Calculated properties

According to r2SCAN, SrRhGa (P4/nmm) has a Sr 4d contribution to N(EF) in states per eV per Sr atom of 0.24, a Rh 4d contribution to N(EF) in states per eV per Rh atom of 0.14, a Ga 4s contribution to N(EF) in states per eV per Ga atom of 0.013 and a Ga 4p contribution to N(EF) in states per eV per Ga atom of 0.16.

At the r2SCAN level, Pd5Cu4In (#123) shows a Pd 4d contribution to N(EF) in states per eV per Pd atom of 0.19, a Cu 3d contribution to N(EF) in states per eV per Cu atom of 0.14, an In 5s contribution to N(EF) in states per eV per In atom of 0.042 and an In 5p contribution to N(EF) in states per eV per In atom of 0.27.

At the r2SCAN level, Zr4AuC2S (P-6m2) shows a Zr 4d contribution to N(EF) in states per eV per Zr atom of 0.66, an Au 5d contribution to N(EF) in states per eV per Au atom of 0.088, a C 2p contribution to N(EF) in states per eV per C atom of 0.10 and a S 3p contribution to N(EF) in states per eV per S atom of 0.040.

At the r2SCAN level, Ti2Pd3Cu (#99) shows a Ti 3d contribution to N(EF) in states per eV per Ti atom of 0.58, a Pd 4d contribution to N(EF) in states per eV per Pd atom of 0.10 and a Cu 3d contribution to N(EF) in states per eV per Cu atom of 0.035.

According to r2SCAN, V3Cr2Fe (P4/mmm) has a V 3d contribution to N(EF) in states per eV per V atom of 0.43, a Cr 3d contribution to N(EF) in states per eV per Cr atom of 0.29 and a Fe 3d contribution to N(EF) in states per eV per Fe atom of 0.21.

At the r2SCAN level, Cu5In (#189) shows a Cu 3d contribution to N(EF) in states per eV per Cu atom of 0.088, an In 5s contribution to N(EF) in states per eV per In atom of 0.083 and an In 5p contribution to N(EF) in states per eV per In atom of 0.45.

According to r2SCAN, La5NbN6 (#12) has a La 5d contribution to N(EF) in states per eV per La atom of 0.38, a La 4f contribution to N(EF) in states per eV per La atom of 0.058, a Nb 4d contribution to N(EF) in states per eV per Nb atom of 0.19 and a N 2p contribution to N(EF) in states per eV per N atom of 0.070.

At the r2SCAN level, YIr2GeSi (#129) shows an Y 4d contribution to N(EF) in states per eV per Y atom of 0.56, an Ir 5d contribution to N(EF) in states per eV per Ir atom of 0.34, a Ge 4s contribution to N(EF) in states per eV per Ge atom of 0.021, a Ge 4p contribution to N(EF) in states per eV per Ge atom of 0.34 and a Si 3p contribution to N(EF) in states per eV per Si atom of 0.22.

According to r2SCAN, Zr2Ta3Ge4 (#14) has a Zr 4d contribution to N(EF) in states per eV per Zr atom of 0.48, a Ta 5d contribution to N(EF) in states per eV per Ta atom of 0.50, a Ge 4s contribution to N(EF) in states per eV per Ge atom of 0.007 and a Ge 4p contribution to N(EF) in states per eV per Ge atom of 0.089.

According to r2SCAN, Nb2Ga3Al3 (#115) has a Nb 4d contribution to N(EF) in states per eV per Nb atom of 0.49, a Ga 4s contribution to N(EF) in states per eV per Ga atom of 0.001, a Ga 4p contribution to N(EF) in states per eV per Ga atom of 0.033 and an Al 3p contribution to N(EF) in states per eV per Al atom of 0.021.

According to r2SCAN, LaAg2Sn2 (#11) has a La 5d contribution to N(EF) in states per eV per La atom of 0.66, a La 4f contribution to N(EF) in states per eV per La atom of 0.12, an Ag 4d contribution to N(EF) in states per eV per Ag atom of 0.079, a Sn 5s contribution to N(EF) in states per eV per Sn atom of 0.045 and a Sn 5p contribution to N(EF) in states per eV per Sn atom of 0.45.

According to r2SCAN, Mg2RuGe2 (#12) has a Ru 4d contribution to N(EF) in states per eV per Ru atom of 0.90, a Ge 4s contribution to N(EF) in states per eV per Ge atom of 0.036 and a Ge 4p contribution to N(EF) in states per eV per Ge atom of 0.38.

At the r2SCAN level, BaGaSi (P63/mmc) shows a Ba 5d contribution to N(EF) in states per eV per Ba atom of 0.67, a Ga 4s contribution to N(EF) in states per eV per Ga atom of 0.018, a Ga 4p contribution to N(EF) in states per eV per Ga atom of 0.29 and a Si 3p contribution to N(EF) in states per eV per Si atom of 0.16.

At the r2SCAN level, PtRhO4 (P2/m) shows a Pt 5d contribution to N(EF) in states per eV per Pt atom of 0.31, a Rh 4d contribution to N(EF) in states per eV per Rh atom of 0.80 and an O 2p contribution to N(EF) in states per eV per O atom of 0.26.

According to r2SCAN, RhPd2Ag (#166) has a Rh 4d contribution to N(EF) in states per eV per Rh atom of 1.68, a Pd 4d contribution to N(EF) in states per eV per Pd atom of 0.89 and an Ag 4d contribution to N(EF) in states per eV per Ag atom of 0.081.

At the r2SCAN level, Ho3Os4Ge13 (Pm-3n) shows a Ho 5d contribution to N(EF) in states per eV per Ho atom of 0.28, an Os 5d contribution to N(EF) in states per eV per Os atom of 0.45, a Ge 4s contribution to N(EF) in states per eV per Ge atom of 0.028 and a Ge 4p contribution to N(EF) in states per eV per Ge atom of 0.25.